Computed values

[PBEsol] Ti2VB6 (space group #191): formation energy = -1.01 eV per atom
[DD-PBE0] ordered Ba0.25Ca0.75O (space group #221): computed band gap = 4.80 eV
[HSE06] In5AlSb3As3 (space group #156): volume = 30.7 Å³ per atom
[PBEsol] ordered Si0.5Ge0.375Sn0.125 (space group #156): volume = 22.6 Å³ per atom
[LDA] MgNiP (space group #129): density of states within about 0.2 eV of the Fermi level = 0.508 states/eV per atom
[LDA] Cs2KRuH6 (space group #225) (remark: doubtful: the result may have an error that comes from the set-up or the analysis): largest spin moment on one atom = 0.588 μB
[PET-OMAD-S (machine-learned potential)] PtBiTe (space group #31), +2.4% uniaxial deformation along [001] (remark: without LO-TO splitting): highest zone-center phonon frequency = 157 cm⁻¹
[HSE06] Mg4ZnCd3In4 (space group #215): volume = 24.6 Å³ per atom